Ga4PAsSb2 (space group P1, triclinic), neutral Ga-on-Sb antisite defect (site 1 of 2), 32-atom cell; WC; N(E) within ~0.4 eV of EF 0.152 states/eV per atom
Fe3AlH (space group Pm-3m, cubic), neutral Al-on-Fe antisite defect, 40-atom cell; RPBE; N(E) within ~0.4 eV of EF 0.755 states/eV per atom; spin polarization around the Fermi energy -65.37 %; total spin magnetic moment of the cell 43.86 μB; largest single-site spin moment (m_max) 2.113 μB
ordered Sn0.1Si0.4Ge0.5 (space group R3m, rhombohedral), neutral Ge vacancy (site 4 of 5), 30-atom cell; GFN1-xTB (tight binding); N(E) within ~0.4 eV of EF 0.307 states/eV per atom
Ge7Si (space group R3), B substituting for Si, 1 in 4; PBE; N(E) within ~0.4 eV of EF 0.154 states/eV per atom
Hf3CN2 (space group P2/m), O substituting for N (site 1 of 3), 12.5% O; LAK; N(E) within ~0.4 eV of EF 0.252 states/eV per atom
ordered Sn0.25Ge1.75C (space group P3m1, trigonal); PBE (remark: doubtful); N(E) within ~0.4 eV of EF 0.158 states/eV per atom
Ba2TiMoO6 (space group P4/mmm), neutral O vacancy (next to 1 Mo and 1 Ti), 30-atom cell; LDA; N(E) within ~0.4 eV of EF 0.288 states/eV per atom
SrPd2As2 (space group I4/mmm), Ag substituting for Pd, 10% Ag; PBE; N(E) within ~0.4 eV of EF 0.413 states/eV per atom
Si2CGe (space group P3m1, trigonal), neutral H in an interstitial position, 32-atom cell; RPBE; N(E) within ~0.4 eV of EF 0.147 states/eV per atom
rock-salt SnP (space group Fm-3m, cubic); r²SCAN; N(E) within ~0.4 eV of EF 0.314 states/eV per atom
SrGa2Al2 (space group Imm2, orthorhombic); PBEsol; N(E) within ~0.4 eV of EF 0.263 states/eV per atom
Y2AlSi2 (space group Immm, orthorhombic); LDA; N(E) within ~0.4 eV of EF 0.439 states/eV per atom
Sr4PtAu3As4 (space group P63/mmc, hexagonal), neutral O in an interstitial position, 24-atom cell; r²SCAN; N(E) within ~0.4 eV of EF 0.158 states/eV per atom
SrCu2O3 (space group Pmmn, orthorhombic), N substitutional on O (6-fold site), 8.33% N; PBEsol; N(E) within ~0.4 eV of EF 0.353 states/eV per atom
AgTaS3 (space group Cmcm, orthorhombic), neutral Ta vacancy, 30-atom cell; PBEsol; N(E) within ~0.4 eV of EF 0.323 states/eV per atom
Fe2Si (space group I4/mmm); PBEsol; N(E) within ~0.4 eV of EF 0.860 states/eV per atom; spin polarization around the Fermi energy 22.51 %; largest single-site spin moment (m_max) 1.178 μB
Mg2Cu3Ag (space group R-3m, rhombohedral), Au substitutional on Cu, 16.7% Au; LDA (remark: doubtful: the k-mesh, or the interpolation on it, may be too coarse); N(E) within ~0.4 eV of EF 0.363 states/eV per atom
Ti2InN3 (space group P-3m1, trigonal), O substitutional on N (next to 3 In and 3 Ti), 1 in 12; PBE; N(E) within ~0.4 eV of EF 0.293 states/eV per atom
ordered Sn0.25Ge0.75 (space group P3m1, trigonal), Bi substitutional on Ge (next to 1 Ge and 3 Sn), 1 in 27; r²SCAN; N(E) within ~0.4 eV of EF 0.133 states/eV per atom
VNbO4 (space group Pmma); r²SCAN; N(E) within ~0.4 eV of EF 0.169 states/eV per atom; spin polarization around the Fermi energy 85.48 %; largest single-site spin moment (m_max) 1.612 μB
Sn2SiGe3 (space group P3m1), Sb substituting for Sn (next to 3 Ge and 1 Si), 1 in 8; r²SCAN; N(E) within ~0.4 eV of EF 0.187 states/eV per atom
TiPtSe4 (space group P-3m1, trigonal), neutral Se vacancy (site 2 of 4), 36-atom cell; PBE; N(E) within ~0.4 eV of EF 0.329 states/eV per atom
ordered Sn0.25Ge0.125Si0.625 (space group R3m, rhombohedral); r²SCAN; N(E) within ~0.4 eV of EF 0.044 states/eV per atom
W3MoGe2Si6 (space group Imm2), Zn substituting for Si (next to 2 Ge, 3 Si and 5 W), 16.7% Zn; PBE; N(E) within ~0.4 eV of EF 0.335 states/eV per atom
MoReS2Te2 (space group Imm2, orthorhombic), As substitutional on Te (next to 1 Mo and 2 Re), 1 in 8; r²SCAN; N(E) within ~0.4 eV of EF 0.349 states/eV per atom
GeC (space group Imm2, orthorhombic); GFN1-xTB (tight binding); N(E) within ~0.4 eV of EF 0.259 states/eV per atom
Nb2CAs MAX phase (space group P63/mmc); r²SCAN; N(E) within ~0.4 eV of EF 0.340 states/eV per atom
LaIn3 (space group Pm-3m), Ba substituting for La, 1 in 8; AM05; N(E) within ~0.4 eV of EF 0.483 states/eV per atom
Ru3CoNi2Al6 (space group P-3m1, trigonal); PBEsol; N(E) within ~0.4 eV of EF 0.269 states/eV per atom
NbW2MoSe8 (space group Pmm2, orthorhombic), neutral Mo self-interstitial, 24-atom cell; PBE; N(E) within ~0.4 eV of EF 0.251 states/eV per atom
MgAl3B8 (space group Pmmm, orthorhombic), neutral Mg-on-Al antisite defect (site 2 of 2), 48-atom cell; r²SCAN; N(E) within ~0.4 eV of EF 0.079 states/eV per atom
Heusler MnFe2Al, Mo substitutional on Fe, 1 in 16; AM05 (remark: not the ground state; doubtful); N(E) within ~0.4 eV of EF 0.979 states/eV per atom; spin polarization around the Fermi energy 65.40 %; total spin magnetic moment of the cell 14.63 μB; largest single-site spin moment (m_max) 2.207 μB